Compound	Space group	Theory	Remark	Result
Ag3Cl2F4	C2/m	r²SCAN	-	largest site-resolved magnetic moment 0.48 μ_B; magnetization 0.00 T; energy gain of the FM state over the most stable alternative spin configuration -9 meV per magnetic atom
MoCoP	P-62m	r²SCAN	-	largest site-resolved magnetic moment 0.23 μ_B; magnetization 0.06 T; magnitude of the spin polarization at the Fermi level 21 %; energy gain of the FM state over the most stable alternative spin configuration 2 meV per magnetic atom
AgCuRu2O6	Immm	r²SCAN	-	largest site-resolved magnetic moment 1.01 μ_B; magnetization 0.34 T; magnitude of the spin polarization at the Fermi level 99 %
EuPb3	Pm-3m	PBE	-	largest site-resolved magnetic moment 6.85 μ_B; magnetization 0.00 T; magnitude of the spin polarization at the Fermi level 0.0 %; energy gain of the FM state over the most stable alternative spin configuration -16 meV per magnetic atom
Cs2CuMnF6	I4/mmm	r²SCAN+U	the magnetic order is undecided	largest site-resolved magnetic moment 4.05 μ_B; magnetization 0.28 T; energy gain of the FM state over the most stable alternative spin configuration 0.0 meV per magnetic atom
CrNiRh	Cmmm	r²SCAN	-	largest site-resolved magnetic moment 2.79 μ_B; magnetization 0.00 T; magnitude of the spin polarization at the Fermi level 0.0 %; energy gain of the FM state over the most stable alternative spin configuration -105 meV per magnetic atom
Na3Cr2H9	P-3m1	r²SCAN	-	largest site-resolved magnetic moment 2.03 μ_B; magnetization 0.00 T; energy gain of the FM state over the most stable alternative spin configuration -89 meV per magnetic atom
CuFeCrO4	Imma	r²SCAN+U	the magnetic order is undecided	largest site-resolved magnetic moment 3.96 μ_B; magnitude of the spin polarization at the Fermi level 100 %; energy gain of the FM state over the most stable alternative spin configuration -5 meV per magnetic atom
Na3AgCoO4	P1	r²SCAN	-	largest site-resolved magnetic moment 2.91 μ_B; magnetization 0.00 T; energy gain of the FM state over the most stable alternative spin configuration -7 meV per magnetic atom
CrNi3B4	Pm	r²SCAN	-	largest site-resolved magnetic moment 0.51 μ_B; magnetization 0.09 T; magnitude of the spin polarization at the Fermi level 21 %; energy gain of the FM state over the most stable alternative spin configuration 1 meV per magnetic atom
HeCoF3	I4/mcm	r²SCAN+U	-	largest site-resolved magnetic moment 3.09 μ_B; magnetization 0.00 T; energy gain of the FM state over the most stable alternative spin configuration -207 meV per magnetic atom
LiMn2RhN	P4/mmm	r²SCAN	-	largest site-resolved magnetic moment 2.96 μ_B; magnetization 0.00 T; magnitude of the spin polarization at the Fermi level 0.0 %; energy gain of the FM state over the most stable alternative spin configuration -200.8 meV per magnetic atom
MnSbO4	I41md	r²SCAN	-	largest site-resolved magnetic moment 3.41 μ_B; magnetization 0.71 T; magnitude of the spin polarization at the Fermi level 100 %; energy gain of the FM state over the most stable alternative spin configuration 56.2 meV per magnetic atom
copper chromium diselenide (CuCrSe2)	R3m	PBE	-	largest site-resolved magnetic moment 2.83 μ_B; magnetization 0.00 T; energy gain of the FM state over the most stable alternative spin configuration -1 meV per magnetic atom
Na2CuV2F14	P-1	r²SCAN+U+rVV10	-	largest site-resolved magnetic moment 0.77 μ_B; magnetization 0.00 T
double perovskite La2CoRuO6	-	r²SCAN	-	largest site-resolved magnetic moment 2.54 μ_B; magnetization 0.00 T; energy gain of the FM state over the most stable alternative spin configuration -6 meV per magnetic atom